Calculated properties

r2SCAN gives HfGeBi [P4/nmm, No. 129] a volumetric mass density of 11.61 g/cm3, an energy above the lowest-energy combination of other phases of 140 meV atom⁻¹, an atomization energy per atom of 4.50 eV atom⁻¹ and a DOS at the Fermi level of 0.36 per eV per atom.
r2SCAN gives the (100) face of Ag3AlO4 (silver aluminum oxide) [P-43n, No. 218] a surface energy γ of 0.7 J m⁻².
an optimally tuned hybrid (PBE-based, with a spin-orbit correction) gives LiThSnP3 [P-3m1] a calculated Eg^dir − Eg (optimally tuned hybrid) of 0.00 eV.
HSE06 predicts that Pb2HfO4 [Aea2] has a calculated lowest direct bandgap of 3.26 eV.
HSE06 gives HfZr3O8 [P-4m2] a calculated band gap of 5.6 eV.
r2SCAN predicts that MoRuB8 (molybdenum ruthenium boride) [Pmma, No. 51] has a mean atomic volume of 8 A^3/atom.
r2SCAN predicts that the (001) face of MnGa3Nb11WO36 [P1, No. 1] (remark: may be polar) has a surface energy γ of 0.8 J m⁻².
r2SCAN predicts that intermetallic Sc3CoGa2 [P4/mmm, No. 123] has a shear modulus of 57 GPa and a Young's modulus E of 142 GPa.
r²SCAN+rVV10 gives NbMo3O8 (niobium molybdenum oxide) [P1, No. 1] a mean atomic volume of 11 A^3/atom.
HSE06 predicts that strontium orthotellurate (Sr3TeO6) [P-1, No. 2] has a calculated lowest direct bandgap of 5.22 eV, a calculated Eg^SOC of 5.23 eV, a volumetric mass density of 5.60 g/cm3 and an energy above the lowest-energy combination of other phases of -173 meV atom⁻¹.
r2SCAN predicts that the (001) face of Ag15Ge2P15N32 [P1, No. 1] (remark: may be polar) has a surface energy γ of 1.4 J m⁻².
r²SCAN+rVV10 predicts that InSbSe [P3m1, No. 156] has a magnetic moment of 0.0 μ_B/atom.